DFT results

Q: What does r2SCAN give for SrCa3Ge2 [Pmc21] (at 600 K)?
A: The lattice thermal conductivity along the a axis within a single 100 nm grain is 0.72 W/(m K), the lattice contribution to the thermal conductivity along b within one grain of size 100 nm is 0.68 W/(m K) and the single-grain lattice thermal conductivity κ_l (c axis, 100 nm grain) is 0.70 W/(m K).